First-principles data

La6AgSb5 (C2/m), ion: La, by: vacancy, directions: 1 | a learned potential (on structures that it relaxed and DFT didn't) | MLIP migration energy for vacancy-mediated La diffusion along the most favorable pathway: 2.26 eV